| compound | system | method | d_min(H_ads···Cl_surf), nonbonded [Å] |
|---|---|---|---|
| EtOH adsorbed on Ge(111), with one Cl on each top Ge atom | intact molecule, surface coverage 0.80 nm^-2 | r²SCAN+rVV10 | 2.64 |